Computed values

Compound, Symmetry, Functional, Remark, Energy difference ΔE with respect to the P-62m arrangement having 50% dissimilar-atom pairs [meV per atom]
Bi2SnHf6, P-62c, r2SCAN+SOC, doubtful: it includes the strain energy of another functional's geometry, 33.93